Calculated properties

| formula | system | functional | shortest Al-Co distance from the solute [Å] | shortest Al-Si distance from the solute [Å] | Bader charge of the Al solute [e] | Voronoi volume of the Al solute [Å³] |
|---|---|---|---|---|---|---|
| Al substituting for Si at the Σ3 (112)[1-10] symmetric tilt grain boundary in fluorite CoSi2 | most stable site, one solute atom per 1.04 nm² | r²SCAN | 2.34 | 2.49 | 2.20 | 13.7 |